Within RPBE, CoSi2 in Fm-3m (fluorite-type structure, in compression along [111], other stresses relaxed) (remark: past the first instability in r2SCAN) is found to have a true compressive stress (at 8% compressive strain) of 22.7 GPa, a true compressive stress (at 10% compressive strain) of 29.4 GPa, a true compressive stress (at 12% compressive strain) of 37.0 GPa, a true compressive stress (at 14% compressive strain) of 45.5 GPa, a true compressive stress (at 16% compressive strain) of 51.2 GPa and a true compressive stress (at 18% compressive strain) of 53.5 GPa.